{"compound": "tetragonal NaLaTa₂O₇", "space_group": "I4̄m2", "method": "r2SCAN", "shear modulus [GPa]": 46, "Young's modulus [GPa]": 118}
{"compound": "rhombohedral CaY₃Rh₈", "space_group": "R3m", "method": "r2SCAN", "shear modulus [GPa]": 64, "Young's modulus [GPa]": 169}
{"compound": "hexagonal Nb₃Se₄", "space_group": "P6₃/m", "method": "r2SCAN", "shear modulus [GPa]": 45, "Young's modulus [GPa]": 113}
{"compound": "cubic CuGaCr₄Se₈", "space_group": "F4̄3m", "method": "r2SCAN", "shear modulus [GPa]": 38, "Young's modulus [GPa]": 99}
{"compound": "monoclinic BaCaVO(PO₄)₂", "space_group": "P2₁/c", "method": "r2SCAN+U", "shear modulus [GPa]": 40, "Young's modulus [GPa]": 103}
{"compound": "AuCu3-type YIn3", "space_group": "Pm-3m", "system": "no spin", "method": "r2SCAN", "shear modulus [GPa]": 25.8, "Young's modulus [GPa]": 67.8}
{"compound": "monoclinic SrCaYRuO₆", "space_group": "Pc", "method": "r2SCAN", "shear modulus [GPa]": 73, "Young's modulus [GPa]": 188}
{"compound": "tetragonal sodium orthothiostannate", "space_group": "P4̄2₁c", "method": "r2SCAN", "shear modulus [GPa]": 12, "Young's modulus [GPa]": 31}
{"compound": "rhombohedral Cs₂RbAu₃As₂", "space_group": "R3̄m", "method": "r2SCAN+rVV10", "shear modulus [GPa]": 6, "Young's modulus [GPa]": 17}
{"compound": "hexagonal YFe₄B", "space_group": "P6/mmm", "method": "r2SCAN", "shear modulus [GPa]": 88, "Young's modulus [GPa]": 221}
{"compound": "Co2Si-type dinickel germanide", "method": "r2SCAN", "shear modulus [GPa]": 48, "Young's modulus [GPa]": 133}
{"compound": "hexagonal tricarbon tetranitride", "space_group": "P6₃/m", "method": "r2SCAN", "shear modulus [GPa]": 332, "Young's modulus [GPa]": 792}